DFT results

crystal  symmetry  case  theory  remark  calculated VBM–CBM gap [eV]  experimental value
AgMg2Sr  P4/mmm  -  PBE  -  0.0  -
hafnium(IV) silicate  F-43m  (110) facet, 5.8 Å thick film  PBEsol  -  4.6  bulk HfSiO4 (amorphous): band gap = 6.0 eV
La2GeBr2  R-3m  sheet, 3 layers  PBE0@PBE  -  1.4  -
AlGa3InSb5  Pm  -  LDA  doubtful: so small a gap may close between the k-points  0.0  -
LaYSc2O6  R3  -  RPBE  -  4.2  -
WZrS3Se  -  sheet  GFN1-xTB (tight binding)  -  0.3  -
InO4ScZn  R3m  -  PBEsol  -  1.8  -
CuNiRu  I4mm  (110) facet, 7.3 Å thick film  r2SCAN  -  0.0  -